Calculated properties

Q: What does DFT-HSE06 give for TaW2Mo (Immm) (at 8 GPa)?
A: The average DOS within approximately ±0.2 eV of the Fermi level is 0.309 states/eV per atom and the Fermi-surface average of vF is 8.839 10⁵ m/s.